{"compound": "monoclinic CdTeO2F2", "space_group": "P2/c", "method": "DFT (r2SCAN)", "volume [Å³/atom]": 16.5}
{"compound": "monoclinic CuCoIn2Se5", "space_group": "Pc", "method": "r²SCAN+rVV10", "net magnetic moment [μB/atom]": 0.00}
{"compound": "monoclinic LaSbTe3", "space_group": "P2/m", "method": "r²SCAN+rVV10", "net magnetic moment [μB/atom]": 0.00}
{"compound": "Ga2V5S8", "space_group": "P1", "system": "double counting: fixed, bands: pbesol, kelvin: 600", "method": "PBEsol+DMFT at 600 K with a fixed double counting, paramagnetic", "paramagnet's gap by DMFT [eV]": 0.0, "paramagnet's largest lasting local moment along one axis by DMFT [μB]": 2.39, "largest instantaneous local moment along one axis by DMFT [μB]": 2.70}
{"compound": "monoclinic AlB3C3", "space_group": "P21/c", "method": "DFT (r2SCAN)", "volume [Å³/atom]": 9.2}
{"compound": "orthorhombic Mn2Co", "space_group": "Imma", "method": "DFT (r2SCAN)", "shear modulus [GPa]": 85, "Young's modulus [GPa]": 208}
{"compound": "monoclinic PrZn3GaN4", "space_group": "P21/m", "system": "NM calculation", "method": "DFT (r2SCAN)", "formation energy [eV/atom]": -0.45}
{"compound": "monoclinic RuSiO5", "space_group": "C2/m", "method": "r²SCAN+rVV10", "net magnetic moment [μB/atom]": 0.00}
{"compound": "triclinic Cu3NiO4", "space_group": "P-1", "method": "r²SCAN+U", "density [g/cm³]": 6.43, "energy above competing phases [meV/atom]": 39}
{"compound": "orthorhombic Yb2MoN4", "space_group": "Pnma", "method": "DFT (r2SCAN)", "density [g/cm³]": 8.07, "energy above competing phases [meV/atom]": -52, "cohesive energy [eV/atom]": 5.29}
{"compound": "rhombohedral Ti2CoNi3ZnGa", "space_group": "R3m", "method": "DFT (r2SCAN)", "volume [Å³/atom]": 12.4}
{"compound": "orthorhombic LuAl3O6", "space_group": "Pbca", "method": "DFT (r2SCAN)", "density [g/cm³]": 5.40, "energy above competing phases [meV/atom]": 73, "cohesive energy [eV/atom]": 6.62}
{"compound": "tetragonal Mn4Rh2AlGe", "space_group": "I4mm", "method": "DFT (r2SCAN)", "largest atomic moment [μB]": 3.76, "magnetisation [T]": 0.19, "size of the spin polarisation at Fermi level [%]": 8, "lead of parallel spins over the best other order [meV per magnetic atom]": -103}
{"compound": "(013) orthorhombic TiNiGe surface", "space_group": "Pnma", "system": "NM calculation", "method": "DFT (r2SCAN)", "work function [eV]": 4.44}
{"compound": "triclinic GeBPO5", "space_group": "P1", "method": "r²SCAN+rVV10", "volume [Å³/atom]": 11.3}
{"compound": "MgVO2", "space_group": "R-3m", "method": "r²SCAN+U", "gain of a spin spiral over the lowest collinear order [meV per magnetic atom]": 8.8, "twist of the spin spiral [° per nm]": 401, "period of the spin spiral [Å]": 9, "angle from collinear of the spiral's nearest spins that turn [°]": 60}
{"compound": "orthorhombic ScTa6Ge", "space_group": "Pmmm", "method": "DFT (r2SCAN)", "volume [Å³/atom]": 18.0}
{"compound": "trigonal GaSbSe", "space_group": "P3m1", "method": "r²SCAN+D4", "density [g/cm³]": 5.47, "energy above competing phases [meV/atom]": 170}
{"compound": "cubic silica", "space_group": "Pn-3m", "method": "DFT (r2SCAN)", "formation energy [eV/atom]": -2.68, "lab value": "SiO2 (α-quartz, P3121): formation enthalpy = -910.4 kJ/mol (single crystal, 298 K)"}
{"compound": "monoclinic Ir2WTe6", "space_group": "Cm", "method": "r²SCAN+rVV10", "density [g/cm³]": 9.71, "energy above competing phases [meV/atom]": 77, "cohesive energy [eV/atom]": 4.48, "states at Fermi level [per eV per atom]": 0.24}
{"compound": "Li3CoFeS4", "space_group": "P1", "method": "DFT (r2SCAN)", "density [g/cm³]": 2.66, "energy above competing phases [meV/atom]": 65, "cohesive energy [eV/atom]": 3.86}
{"compound": "monoclinic Sn2GeO4", "space_group": "P21/c", "method": "r²SCAN+rVV10", "volume [Å³/atom]": 16.8}
{"compound": "monoclinic Li2AgF6", "space_group": "P21/c", "method": "DFT (r2SCAN)", "calculated band gap [eV]": 0.76}
{"compound": "cubic Ba2CuTaO6", "space_group": "Fm-3m", "method": "r²SCAN+U", "largest atomic moment [μB]": 0.97, "magnetisation [T]": 0.00, "lead of parallel spins over the best other order [meV per magnetic atom]": -102}
{"compound": "(001) tetragonal Li4Mn(PO4)P surface", "space_group": "P-421m", "method": "DFT (r2SCAN)", "remark": "may be polar", "surface energy [J/m2]": 1.41}
{"compound": "tetragonal Ti2MnFeRu4", "space_group": "P4/mmm", "method": "DFT (r2SCAN)", "shear modulus [GPa]": 109, "Young's modulus [GPa]": 281}
{"compound": "HoFeC", "space_group": "P42/mmc", "method": "DFT (r2SCAN)", "spin polarisation of a current along its best direction [%]": 0.00, "largest altermagnetic splitting [eV]": 0.00, "mean altermagnetic splitting [eV]": 0.000, "lead of the best altermagnetic order over the best other [meV per magnetic atom]": -157.0}
{"compound": "monoclinic SrCoO2F", "space_group": "P21/c", "system": "NM calculation", "method": "r²SCAN+U", "density [g/cm³]": 5.21}
{"compound": "InAlO3", "space_group": "C2/m", "method": "r²SCAN+rVV10", "net magnetic moment [μB/atom]": 0.00}
{"compound": "trigonal CaFe2S4", "space_group": "P-3m1", "method": "r²SCAN+rVV10", "formation energy [eV/atom]": -0.94}
{"compound": "(11-20) hexagonal VCo3Pd2 surface", "space_group": "P-62m", "method": "DFT (r2SCAN)", "surface energy [J/m2]": 1.85}
{"compound": "(111) cubic Fr2Te surface", "space_group": "Fm-3m", "method": "DFT (r2SCAN)", "ionization energy [eV]": 3.02}